Computed values

Within PBEsol, tetragonal MgZr2Pd3 (P4/mmm, No. 123) is found to have a Drude plasma energy (mean over directions) of 5.116 eV, a Drude plasma energy (in the basal plane) of 5.523 eV, a Drude plasma energy (along c) of 4.187 eV, a resistivity times mean free path, ρλ (mean over directions) of 9.845 10⁻¹⁶ Ω m², a resistivity times mean free path, ρλ (in the basal plane) of 8.317 10⁻¹⁶ Ω m² and a resistivity times mean free path, ρλ (along c) of 15.56 10⁻¹⁶ Ω m². Within WC, V2PdGa (P4/mmm) (remark: doubtful: it includes the strain energy of another functional's geometry) is found to have a formation energy of -0.28 eV per atom. tetragonal YSc2InN4 (P-42m, No. 111) was studied in PBEsol, where its mean electronic relative permittivity equals 6.841, its long-wavelength refractive index (mean over directions) equals 2.616 and its birefringence (extraordinary less ordinary index) equals 0.020. triclinic Na2YLiI5Br (P1, No. 1) was studied in revM06, where its calculated smallest direct gap equals 6.296 eV. tetragonal RuIn3 (P42/mnm, No. 136) (+0.8% uniaxial strain along [110]) was studied in MACE-MPA-0 (machine-learned potential), where its lowest optical phonon at the zone centre (negative if imaginary) equals 46.64 cm⁻¹. orthorhombic ZrFe3Co2 (Imm2, No. 44) was studied in PBEsol+DMFT, where its calculated band gap equals 0.00 eV. monoclinic Li2LaBiSe3S (Pm, No. 6) was studied in r2SCAN, where its calculated band gap equals 1.95 eV. orthorhombic Sc5In3N8 (Pmmm, No. 47) was studied in HSE06, where its volume equals 11.8 Å³ per atom.